Calculated properties

r²SCAN run on Bi3O3S (R-3), neutral Bi vacancy finished: change of the net moment by a vacancy = 0.00 μB
r²SCAN+U, scaled to measurement run on MgZnS2 (P-4m2) finished: energy of Mn²⁺'s emission from r2SCAN+U = 2.26 eV
RPBE run on MgCdGe2As4 (I-4), (100) surface (remark: relaxed again to a volume 8% larger than its try's) finished: adsorption energy of CO by RPBE = -0.22 eV
r²SCAN run on Cs2ZnSnTe4 (I-42m) finished: energy of formation = -0.8 eV/atom
rev-vdW-DF2 run on Ne63Li (Fm-3m) (remark: the magnetic order is undecided) finished: net moment = 0.0 μB/atom
r²SCAN run on half-Heusler FeTiTe finished: calculated band gap = 1.3 eV
the study of a defect (r²SCAN+rVV10, against HSE06's band edges) run on chalcopyrite CdSnSb2, Ag interstitial finished: defect's formation energy in mid-gap, under the growth that favours it = 0.80 eV, interstitial's formation energy in mid-gap, from its element = 0.79 eV
r²SCAN run on Er2Co2Sn (Cmmm) (remark: 4f moments left out) finished: net moment = 0.0 μB/atom